Computed values

Compound & System & Theory & Se 4p share of the extra electron's orbital in the fragmented anion [%] & N 2p share of the extra electron's orbital in the fragmented anion [%] & Root-mean-square radius of the extra electron's orbital in the fragmented anion [Å] \\
\hline
gaseous SeCl(NHMe) & name: chloro(methylamido)selenium & ωB97M-V//ωB97X-D3(BJ) & 72 & 25 & 1.6 \\